Simulation summary

Calculations on the TbNiSb(110)/aluminum phosphide (110) interface with r²SCAN+rVV10 with HSE06 band edges (remark: 4f levels left out) yield a ΔE_v (film relative to the substrate) of 1.34 eV and a ΔE_c (film relative to the substrate) of -0.479 eV. Calculations on aluminum(111) deposited on barium hexafluorostannate (11-20) with r²SCAN+rVV10 (remark: this method failed a lab check: work of separation) yield a work of separation per unit area of 0.274 J/m^2.